Computed values

Formula; Space group; System; Theory; Ionization potential [eV]
Pd1 S4 Sn1; #10; atomically thin sheet, layer count 1; MS-B86bl; 6.28